crystal & symmetry & case & functional & remark & result \\
\hline
amorphous InGaZnO4 (cooled at 270 K/ps) & - & Zn atom (bonded to 4 O and 1 H; to 4 O without the defect; 2.10 Å from the defect) at interstitial H (charge -1; as H on metal; nearest metals In at 1.8 Å, Zn at 2.1 Å, In at 2.8 Å, Ga at 3.1 Å and Zn at 3.3 Å) & r2SCAN meta-GGA & not checked against measurements; a learned potential made the glass; usually not the lowest form at this charge; includes a lasting rearrangement of the glass; without the cell's charged background, about 0.2 eV higher per unit of positive charge; with the core hole its sign may differ & initial-state chemical shift of the Zn 1s binding energy from its mean in the defect-free film -0.62 eV; initial-state Zn 1s core-level shift (CLS) from the same atom's binding energy in the pristine structure 0.00 eV \\
gas-phase dissociative electron attachment e⁻ + MeNHNH2 → CH3NHNH⁻ + H & - & parent molecule: methylhydrazine & r²SCAN-D4//ωB97X-D3(BJ) & not checked against measurements & 0 K thermochemical threshold energy 3.46 eV \\
Cu(100), with half a layer of Cl in fourfold hollows (c(2×2)) & - & H2 adsorbed, 10 Pa gas pressure, 1.01 nm² cell & transition-state theory on rev-vdW-DF2//r²SCAN+rVV10 & not checked against measurements & log10 θeq of the intact molecule at 250 °C, neglecting reactions -6.7 \\
alpha-quartz SiO2 & P3221 & Zn on Si's site, net spin 0 μB at charge 0 and 1 μB at charge -1 & r2SCAN meta-GGA & the spin is unsure; a lower electronic state was found; one vibration describes it poorly; such values missed their lab check & S (q = 0, from the q = -1 geometry) 5.3; effective phonon energy ħΩ in charge state 0, along the 0/-1 configuration coordinate 39 meV; S (q = -1, from the q = 0 geometry) 240; effective phonon energy ħΩ in charge state -1, along the 0/-1 configuration coordinate 20 meV \\
gas-phase reaction cyclo[C(CH2CH3)CH2CH2CHCHCH] → cyclo[C(CHCH3)CH2CHCHCHCH] + H2 & - & - & ωB97M(2)//PBE0-D3(BJ) & not checked against measurements & ΔH_298K of reaction 110.9 kJ/mol \\
ruthenium (0001) surface with adsorbed CH2CHCHCH2 & - & supercell area of 1.02 nm² & optB88-vdW//rev-vdW-DF2 & a forced packing, past saturation & mean adsorption energy per adsorbate at 4.9 per nm² (negative values mean binding) -1.03 eV \\
gas-phase reaction Ti(SiH3)(OMe)3 → Ti(SiH3)(OMe)2 + OMe & - & - & r²SCAN-D4//PBE0-D3(BJ) & not checked against measurements & bond dissociation enthalpy, ΔH_298 428.9 kJ/mol \\
freestanding HfO2 membrane with (111) faces and 5 cation layers, derived from the polar oIII polymorph (Pca2_1) & - & polar axis along c, 1×2 cell, F⁻ adsorption on the positive face and F-for-O substitution on the negative face, 3 of each per 90 Å² cell & r²SCAN on r²SCAN+rVV10 geometries & not checked against measurements & parent bulk phase energy with the monoclinic (P21/c) bulk set to zero 61.7 meV per cation; E_vac at the face with positive polarisation charge referenced to E_vac at the face with negative polarisation charge 0.72 eV \\